{"compound": "CH3NC(CH3)NCH2 adsorbed on the Ru (0001) facet", "method": "optB88-vdW//rev-vdW-DF2", "remark": "the same calculation in rev-vdW-DF2 missed its lab check on binding energies", "harmonic free energy of adsorption at 10 Pa and 200 °C [eV]": -1.87, "harmonic free energy of adsorption at 10 Pa and 300 °C [eV]": -1.57, "harmonic free energy of adsorption at 10 Pa and 400 °C [eV]": -1.27}
{"compound": "CH3 adsorbed on Ir(111)", "method": "RPBE//rev-vdW-DF2", "remark": "the same calculation in rev-vdW-DF2 missed its lab check on binding energies", "harmonic free energy of adsorption at 10 Pa and 200 °C [eV]": -0.50, "harmonic free energy of adsorption at 10 Pa and 300 °C [eV]": -0.27, "harmonic free energy of adsorption at 10 Pa and 400 °C [eV]": -0.05}
{"compound": "Al(CH3)Cl2/IrAl(110) with mixed Al/Ir termination", "method": "optB88-vdW//rev-vdW-DF2", "remark": "the same calculation in rev-vdW-DF2 missed its lab check on binding energies", "harmonic free energy of adsorption at 10 Pa and 200 °C [eV]": -0.61, "harmonic free energy of adsorption at 10 Pa and 300 °C [eV]": -0.34, "harmonic free energy of adsorption at 10 Pa and 400 °C [eV]": -0.08}
{"compound": "Mo(C6H6)2 adsorbed on the Mo (321) facet", "method": "r2SCAN+rVV10//rev-vdW-DF2", "remark": "the same calculation in rev-vdW-DF2 missed its lab check on binding energies", "harmonic free energy of adsorption at 10 Pa and 200 °C [eV]": -4.25, "harmonic free energy of adsorption at 10 Pa and 300 °C [eV]": -3.99, "harmonic free energy of adsorption at 10 Pa and 400 °C [eV]": -3.73}
{"compound": "cod adsorbed on Si-terminated PtSi(011) (axes b < a < c)", "system": "cod: 1,5-cyclooctadiene", "method": "optB88-vdW//rev-vdW-DF2", "remark": "the same calculation in rev-vdW-DF2 missed its lab check on binding energies", "harmonic free energy of adsorption at 10 Pa and 200 °C [eV]": -0.56, "harmonic free energy of adsorption at 10 Pa and 300 °C [eV]": -0.27, "harmonic free energy of adsorption at 10 Pa and 400 °C [eV]": 0.01}
{"compound": "WOCl2 adsorbed on Si-terminated t-WSi2(112)", "method": "rev-vdW-DF2", "remark": "this method missed its lab check on binding energies; some starts fell apart, so it may be short-lived", "harmonic free energy of adsorption at 10 Pa and 200 °C [eV]": -2.60, "harmonic free energy of adsorption at 10 Pa and 300 °C [eV]": -2.29, "harmonic free energy of adsorption at 10 Pa and 400 °C [eV]": -2.00}
{"compound": "Al(hfac)I2 adsorbed on Al-terminated θ-CuAl2(001)", "system": "hfac: hexafluoroacetylacetonate", "method": "optB88-vdW//rev-vdW-DF2", "remark": "the same calculation in rev-vdW-DF2 missed its lab check on binding energies; an adsorbate has partly split; some starts fell apart, so it may be short-lived", "harmonic free energy of adsorption at 10 Pa and 200 °C [eV]": -1.76, "harmonic free energy of adsorption at 10 Pa and 300 °C [eV]": -1.45, "harmonic free energy of adsorption at 10 Pa and 400 °C [eV]": -1.15}
{"compound": "C2H4/CoSi(100) with mixed Co/Si termination", "method": "RPBE//rev-vdW-DF2", "remark": "the same calculation in rev-vdW-DF2 missed its lab check on binding energies", "harmonic free energy of adsorption at 10 Pa and 200 °C [eV]": 0.51, "harmonic free energy of adsorption at 10 Pa and 300 °C [eV]": 0.75, "harmonic free energy of adsorption at 10 Pa and 400 °C [eV]": 0.99}
{"compound": "CH4 adsorbed on Al/Rh-terminated RhAl(110)", "method": "rev-vdW-DF2", "remark": "this method missed its lab check on binding energies", "harmonic free energy of adsorption at 10 Pa and 200 °C [eV]": 0.66, "harmonic free energy of adsorption at 10 Pa and 300 °C [eV]": 0.81, "harmonic free energy of adsorption at 10 Pa and 400 °C [eV]": 0.96}
{"compound": "F adatom on the Al-terminated (110) surface of Al3Ta", "method": "r2SCAN+rVV10//rev-vdW-DF2", "remark": "the same calculation in rev-vdW-DF2 missed its lab check on binding energies", "harmonic free energy of adsorption at 10 Pa and 200 °C [eV]": -4.41, "harmonic free energy of adsorption at 10 Pa and 300 °C [eV]": -4.20, "harmonic free energy of adsorption at 10 Pa and 400 °C [eV]": -3.99}
{"compound": "Ti(CH3)2Cp2 adsorbed on Si-terminated C54-TiSi2(111)", "method": "r2SCAN+rVV10//rev-vdW-DF2", "remark": "the same calculation in rev-vdW-DF2 missed its lab check on binding energies", "harmonic free energy of adsorption at 10 Pa and 200 °C [eV]": 0.63, "harmonic free energy of adsorption at 10 Pa and 300 °C [eV]": 0.89, "harmonic free energy of adsorption at 10 Pa and 400 °C [eV]": 1.16}
{"compound": "O2/CoSi2(110) with mixed Co/Si termination", "method": "r2SCAN+rVV10//rev-vdW-DF2", "remark": "the same calculation in rev-vdW-DF2 missed its lab check on binding energies", "harmonic free energy of adsorption at 10 Pa and 200 °C [eV]": -1.92, "harmonic free energy of adsorption at 10 Pa and 300 °C [eV]": -1.68, "harmonic free energy of adsorption at 10 Pa and 400 °C [eV]": -1.44}
{"compound": "AlF adsorbed on W(110)", "method": "rev-vdW-DF2", "remark": "this method missed its lab check on binding energies", "harmonic free energy of adsorption at 10 Pa and 200 °C [eV]": -1.49, "harmonic free energy of adsorption at 10 Pa and 300 °C [eV]": -1.27, "harmonic free energy of adsorption at 10 Pa and 400 °C [eV]": -1.04}
{"compound": "CH3I bound to the silicon-terminated (10-11) face of hexagonal-phase MoSi2", "method": "r2SCAN+rVV10//rev-vdW-DF2", "remark": "the same calculation in rev-vdW-DF2 missed its lab check on binding energies", "harmonic free energy of adsorption at 10 Pa and 200 °C [eV]": 0.57, "harmonic free energy of adsorption at 10 Pa and 300 °C [eV]": 0.79, "harmonic free energy of adsorption at 10 Pa and 400 °C [eV]": 1.00}
{"compound": "ZnI2 adsorbed on the Cu (111) facet", "method": "r2SCAN+rVV10//rev-vdW-DF2", "remark": "the same calculation in rev-vdW-DF2 missed its lab check on binding energies; an adsorbate has partly split; close to its periodic image, so may depend on the cell's size; some starts fell apart, so it may be short-lived", "harmonic free energy of adsorption at 10 Pa and 200 °C [eV]": -1.14, "harmonic free energy of adsorption at 10 Pa and 300 °C [eV]": -0.91, "harmonic free energy of adsorption at 10 Pa and 400 °C [eV]": -0.67}
{"compound": "cyclic surface species cyclo[CH2CH2CH2CH2CH2] on the mixed aluminum/cobalt-terminated CoAl(110) face", "method": "r2SCAN+rVV10//rev-vdW-DF2", "remark": "the same calculation in rev-vdW-DF2 missed its lab check on binding energies; the slab's lower magnetic state isn't used", "harmonic free energy of adsorption at 10 Pa and 200 °C [eV]": 0.54, "harmonic free energy of adsorption at 10 Pa and 300 °C [eV]": 0.79, "harmonic free energy of adsorption at 10 Pa and 400 °C [eV]": 1.03}
{"compound": "CH3Br* on Si-terminated NbSi2(10-12)", "method": "r2SCAN+rVV10//rev-vdW-DF2", "remark": "the same calculation in rev-vdW-DF2 missed its lab check on binding energies", "harmonic free energy of adsorption at 10 Pa and 200 °C [eV]": 0.57, "harmonic free energy of adsorption at 10 Pa and 300 °C [eV]": 0.78, "harmonic free energy of adsorption at 10 Pa and 400 °C [eV]": 1.00}
{"compound": "SiF2I2/RuSi(110) (CsCl-type, Ru/Si-terminated)", "method": "r2SCAN+rVV10//rev-vdW-DF2", "remark": "the same calculation in rev-vdW-DF2 missed its lab check on binding energies; an adsorbed state has a lower form, perhaps behind a barrier", "harmonic free energy of adsorption at 10 Pa and 200 °C [eV]": 0.35, "harmonic free energy of adsorption at 10 Pa and 300 °C [eV]": 0.61, "harmonic free energy of adsorption at 10 Pa and 400 °C [eV]": 0.87}
{"compound": "CH3CH2CH2CH3 adsorbed on Si-terminated Mo3Si(110)", "method": "rev-vdW-DF2", "remark": "this method missed its lab check on binding energies", "harmonic free energy of adsorption at 10 Pa and 200 °C [eV]": 0.73, "harmonic free energy of adsorption at 10 Pa and 300 °C [eV]": 0.96, "harmonic free energy of adsorption at 10 Pa and 400 °C [eV]": 1.18}
{"compound": "CHCCHCO adsorbed on the Rh (111) facet", "method": "optB88-vdW//rev-vdW-DF2", "remark": "the same calculation in rev-vdW-DF2 missed its lab check on binding energies", "harmonic free energy of adsorption at 10 Pa and 200 °C [eV]": -2.37, "harmonic free energy of adsorption at 10 Pa and 300 °C [eV]": -2.05, "harmonic free energy of adsorption at 10 Pa and 400 °C [eV]": -1.73}
{"compound": "HN(CH3)2 adsorbed on Si-terminated MnP-type RhSi(011) (axes b < a < c)", "method": "r2SCAN+rVV10//rev-vdW-DF2", "remark": "the same calculation in rev-vdW-DF2 missed its lab check on binding energies", "harmonic free energy of adsorption at 10 Pa and 200 °C [eV]": -0.48, "harmonic free energy of adsorption at 10 Pa and 300 °C [eV]": -0.23, "harmonic free energy of adsorption at 10 Pa and 400 °C [eV]": 0.02}
{"compound": "SiHI3/NiSi(111) with mixed Ni/Si termination", "method": "rev-vdW-DF2", "remark": "this method missed its lab check on binding energies", "harmonic free energy of adsorption at 10 Pa and 200 °C [eV]": 0.49, "harmonic free energy of adsorption at 10 Pa and 300 °C [eV]": 0.76, "harmonic free energy of adsorption at 10 Pa and 400 °C [eV]": 1.02}
{"compound": "CH2CNH* on Al-terminated RuAl(100)", "method": "rev-vdW-DF2", "remark": "this method missed its lab check on binding energies", "harmonic free energy of adsorption at 10 Pa and 200 °C [eV]": -1.03, "harmonic free energy of adsorption at 10 Pa and 300 °C [eV]": -0.75, "harmonic free energy of adsorption at 10 Pa and 400 °C [eV]": -0.46}
{"compound": "CH3CH(CH3)NC(CH3)NC(CH3)CH3/NiAl(110) with mixed Al/Ni termination", "method": "rev-vdW-DF2", "remark": "this method missed its lab check on binding energies", "harmonic free energy of adsorption at 10 Pa and 200 °C [eV]": -0.04, "harmonic free energy of adsorption at 10 Pa and 300 °C [eV]": 0.30, "harmonic free energy of adsorption at 10 Pa and 400 °C [eV]": 0.63}
{"compound": "CH3I adsorbed on Ni(111)", "method": "optB88-vdW//rev-vdW-DF2", "remark": "the same calculation in rev-vdW-DF2 missed its lab check on binding energies", "harmonic free energy of adsorption at 10 Pa and 200 °C [eV]": 0.14, "harmonic free energy of adsorption at 10 Pa and 300 °C [eV]": 0.36, "harmonic free energy of adsorption at 10 Pa and 400 °C [eV]": 0.57}
{"compound": "TiCl3* on Al-terminated Al3Ti(110)", "method": "optB88-vdW//rev-vdW-DF2", "remark": "the same calculation in rev-vdW-DF2 missed its lab check on binding energies", "harmonic free energy of adsorption at 10 Pa and 200 °C [eV]": -1.24, "harmonic free energy of adsorption at 10 Pa and 300 °C [eV]": -0.97, "harmonic free energy of adsorption at 10 Pa and 400 °C [eV]": -0.70}